First-principles data

When SrAgO2 [C2/m] (uniaxial [001] strain of +2.4%) is calculated with GGA-PBEsol (remark: doubtful), the relative permittivity ε_r (electronic contribution, averaged over directions) is 10.66 and the mean long-wavelength refractive index is 3.266. We ran r2SCAN+D3(BJ) on Lu2TaNbO8 [P2] and found that its relative permittivity ε_r (electronic contribution, averaged over directions) is 4.570 and its mean long-wavelength refractive index is 2.138. We ran GGA-PBEsol on MgHgS2 [Cm] (remark: doubtful) and found that its relative permittivity ε_r (electronic contribution, averaged over directions) is 6.381 and its mean long-wavelength refractive index is 2.526. When Al5P2AsSb2 [I-4m2] is calculated with GGA-PBEsol (remark: doubtful), the relative permittivity ε_r (electronic contribution, averaged over directions) is 10.17 and the mean long-wavelength refractive index is 3.189. We ran r²SCAN on Rb2InGaH4 [Amm2] (remark: doubtful: two programs disagree under PBEsol) and found that its relative permittivity ε_r (electronic contribution, averaged over directions) is 5.440 and its mean long-wavelength refractive index is 2.332. When Sc2CdO4 [R3m] is calculated with AM05+U, the relative permittivity ε_r (electronic contribution, averaged over directions) is 4.732, the mean long-wavelength refractive index is 2.175 and the signed birefringence (n_ε − n_ω) is 0.022. When KCdSbBr6 [P312] is calculated with r²SCAN, the relative permittivity ε_r (electronic contribution, averaged over directions) is 3.595, the mean long-wavelength refractive index is 1.896 and the signed birefringence (n_ε − n_ω) is -0.195. We ran r²SCAN on HgGaAlTe2Se2 [C2] and found that its relative permittivity ε_r (electronic contribution, averaged over directions) is 7.901 and its mean long-wavelength refractive index is 2.811.